Computed values

Q: What does r²SCAN+rVV10 give for Immm LiC(112) on C2/m Ga2O3(100)?
A: The work of separation (WoS) is 0.629 J m⁻², the minimum distance across the interface d<sub>min</sub> is 2.00 Å and the interface dipole barrier is -0.492 eV.

Q: What does r²SCAN+rVV10 with HSE06 band edges give for P4<sub>2</sub>/mnm SnO<sub>2</sub>(100) covered by I4/mmm Ca<sub>4</sub>As<sub>2</sub>O(001)?
A: The valence band lineup (film measured from the substrate) is 3.49 eV and the conduction band lineup (film measured from the substrate) is 2.50 eV.

Task: estimate the r²SCAN+rVV10 result for C2/m CoGe(100) covered by Im-3m V(110).
Answer: work of separation (WoS) 4.40 J m⁻², minimum distance across the interface d<sub>min</sub> 2.35 Å and contact potential difference Φ(film) − Φ(substrate) 0.444 eV

Task: estimate the r²SCAN+rVV10 with HSE06 band edges result for P-3m1 CaO<sub>2</sub>H<sub>2</sub>(0001) covered by P-3m1 SnS<sub>2</sub>(0001).
Answer: valence band lineup (film measured from the substrate) -0.977 eV and conduction band lineup (film measured from the substrate) -4.84 eV